Calculated properties

compound; space group; method; color coordinate L*; colour parameter a*; CIELAB b* (+ yellow, − blue); C* (CIELAB color)
SrCa4Mg5; P4/mmm; r2SCAN; 82; -3; 1; 3
MgNiZn4; Pmma; r2SCAN; 84; -2; -4; 4
ZrMn2Si2; I4/mmm; r2SCAN; 77; 0.00; 7; 7
Bi2Co2O7; Fd-3m; r2SCAN+U; 57; 17; 4; 17
SrZn2Ga2; I4/mmm; r2SCAN; 81; 3; 7; 8
TiNb6Rh; Cmmm; r2SCAN; 84; -1; 6; 6
Y3TaPd12; P4/mmm; r2SCAN; 79; 2; 0.00; 2
YAg3Al2; Cmcm; r2SCAN; 79; 0.00; 2; 2
PdSnSe; Pca21; r2SCAN; 79; 2; 1; 2
La2PdAu2; C2/m; r2SCAN; 73; 7; 9; 11
Y5Pd6; Cmmm; r2SCAN; 75; 4; 0.00; 4
YCu; Pm-3m; r2SCAN; 68; 5; 5; 7